Calculated properties

Sr2PdAg3Ga4 (P-4m2, #115) by r²SCAN -> Ga 4p PDOS per atom integrated over occupied states 2.5, Ga 4p-band center vs. EF (occupied states) -2.44 eV
ScZr2Ir3 (P4/mmm, #123) by r²SCAN -> unscreened Drude plasma energy 6.18 eV, lowest of the three principal unscreened plasma energies 4.05 eV, lowest plasmon energy 11.66 eV, plasmonic figure of merit −ε′/ε″ at 633 nm 0.31, absorptance averaged over the solar spectrum in the opaque limit 39 %, luminous transmittance of a 10 nm thick film 37 %